Computed values

DFT-r2SCAN run on trigonal Ca₄Nb₂O₉ [P-3m1], on the lattice of Sr4Nb2O9 finished: mean nearest-neighbour distance = 2.105 Å, d_avg (Ca site to first-shell neighbours) = 2.624 Å
DFT-PBEsol run on As₂STe₂, free-standing 2D crystal finished: mean nearest-neighbour distance = 2.713 Å, thickness t measured between outermost atomic centres = 6.650 Å, a-axis lattice constant = 3.871 Å, d_avg (As site to first-shell neighbours) = 2.751 Å
DFT-r2SCAN run on AlAsO4 [P3121], on the lattice of AlPO4 finished: mean nearest-neighbour distance = 1.690 Å, average As-site bond length (4 nearest neighbors) = 1.681 Å
DFT-PBE run on WPI, free-standing 2D crystal, -1.5% biaxial strain in its plane finished: mean nearest-neighbour distance = 2.567 Å, thickness t measured between outermost atomic centres = 3.510 Å, shortest W–X distance (X in the first shell) = 2.419 Å, maximum distance from W to its first-shell neighbors = 2.419 Å
rVV10 run on monoclinic ZrPdS₄ [P2/m], +2.4% biaxial strain in the (100) plane, other dimensions held finished: mean nearest-neighbour distance = 2.508 Å, shortest Pd–X distance (X in the first shell) = 2.482 Å, maximum distance from Pd to its first-shell neighbors = 2.500 Å
DFT-PBE run on trigonal Cr₂Si [P-3m1], -2.4% biaxial strain in the (11-20) plane, other dimensions held (remark: doubtful) finished: mean nearest-neighbour distance = 2.402 Å, shortest Cr–X distance (X in the first shell) = 2.393 Å, maximum distance from Cr to its first-shell neighbors = 2.906 Å
DFT-PBEsol run on cubic BaSnO₃ (barium metastannate) [Pm-3m], on the lattice of BaPbO3 finished: mean nearest-neighbour distance = 2.320 Å, average Sn-site bond length (6 nearest neighbors) = 2.142 Å
DFT-PBEsol run on HfMo₂Se₅Te, free-standing 2D crystal finished: mean nearest-neighbour distance = 2.563 Å, thickness t measured between outermost atomic centres = 3.564 Å, a-axis lattice constant = 3.395 Å, cell parameter along the b axis = 18.23 Å, average Mo-site bond length (6 nearest neighbors) = 2.603 Å
DFT-PBE run on tetragonal Pb₂FeNbO₆ [P4/mmm], +1% biaxial strain in the (100) plane, other dimensions held finished: mean nearest-neighbour distance = 2.139 Å, shortest Pb–X distance (X in the first shell) = 2.692 Å, maximum distance from Pb to its first-shell neighbors = 3.082 Å
DFT-PBE run on WVS2Se2, sheet finished: mean nearest-neighbour distance = 2.424 Å, thickness t measured between outermost atomic centres = 3.388 Å, a-axis lattice constant = 3.254 Å, cell parameter along the b axis = 11.32 Å, average V-site bond length (6 nearest neighbors) = 2.433 Å
DFT-PBEsol run on orthorhombic Co₆GeSi₅ [Pmm2], -2.25% uniaxial strain along [001], other dimensions held finished: mean nearest-neighbour distance = 2.310 Å, shortest Ge–X distance (X in the first shell) = 2.349 Å, maximum distance from Ge to its first-shell neighbors = 2.735 Å
DFT-PBEsol run on trigonal HgCd₂S₂Se [P3m1], -2.4% biaxial strain in the (0001) plane, other dimensions held finished: mean nearest-neighbour distance = 2.504 Å, shortest S–X distance (X in the first shell) = 2.474 Å, maximum distance from S to its first-shell neighbors = 2.519 Å
DFT-PBE run on normal spinel cobalt gallate, +2% uniaxial strain along [110], other dimensions held finished: mean nearest-neighbour distance = 2.012 Å, shortest Co–X distance (X in the first shell) = 2.000 Å, maximum distance from Co to its first-shell neighbors = 2.016 Å
DFT-PBE run on tetragonal GeZrO₄ [P-4m2], on the lattice of NbZrO4 finished: mean nearest-neighbour distance = 2.009 Å, average Ge-site bond length (4 nearest neighbors) = 1.991 Å
DFT-PBE run on rhombohedral ordered Sn₀.₅Ge₀.₅S [R-3m], on the lattice of SnGeSe2 finished: mean nearest-neighbour distance = 2.896 Å, average S-site bond length (6 nearest neighbors) = 2.929 Å
DFT-PBEsol run on rhombohedral Y₂O₃ (yttrium sesquioxide) [R-3c], on the lattice of In2O3 finished: mean nearest-neighbour distance = 2.129 Å, average Y-site bond length (6 nearest neighbors) = 2.193 Å